At the DFT-r2SCAN level, Mg6HfO8 [Fm-3m, No. 225] shows an atomic volume of 10.5 Å³/atom.
According to rVV10, arsenic triselenide [C2/m, No. 12] (-0.5% strain applied along the [010] axis) has a total energy per atom referenced to zero strain of 0.153 meV per atom and a σ (uniaxial, tension positive) of -0.394 GPa.
At the DFT-r2SCAN level, Rb3AuI4 [Cmmm, No. 65] shows a crystal density of 4.004 g cm⁻³, a nearest-neighbor distance averaged over all atoms of 3.148 Å, an a-axis length of 10.84 Å, a length of lattice vector b of 13.73 Å, a c-axis lattice parameter of 5.354 Å and a mean bond length between the Au site and its 6 nearest neighbours of 3.585 Å.
According to DFT-HSE06, Sc2Ti4C3 [C2/m, No. 12] has a min. optical phonon freq. at Γ (imag. as negative) of 177.4 cm-1.